Computed values

r2SCAN+rVV10 gives the Cs(111) (Im-3m)/SrZnO2(001) (Pnma) interface (remark: this method failed a lab check: work of separation) a work of separation (WoS) of 0.66 J m-2.
r2SCAN+rVV10 predicts that the YNi2(111) (Fd-3m)/Ti2O3(0001) (R-3c) interface has a work of separation (WoS) of 3.46 J m-2, a shortest interfacial contact distance of 2.27 angstrom and a contact potential difference of -0.17 eV.
r2SCAN+rVV10 predicts that the NbIr(101) (P4/mmm)/AgInSe2(101) (I-42d) interface (remark: this method failed a lab check: work of separation) has a work of separation (WoS) of 1.95 J m-2.
r2SCAN+rVV10 predicts that the LaRh2(111) (Fd-3m)/CuS(0001) (P63/mmc) interface has a work of separation (WoS) of 2.85 J m-2, a shortest interfacial contact distance of 2.23 angstrom and a contact potential difference of -0.79 eV.